First-principles data

crystal & functional & smallest principal effective mass of holes [m0] & maximum eigenvalue of the hole effective-mass tensor [m0] & absolute VBM offset between spin channels [eV] & splitting between the top two valence bands at the VBM [eV] \\
\hline
zinc-blende MgSe & r²SCAN+rVV10 & 1.29 & 1.29 & 0.00 & 0.00 \\
orthorhombic BiCrO$_{3}$ & r²SCAN+U+rVV10 & 0.93 & 1.75 & 0.00 & 0.23 \\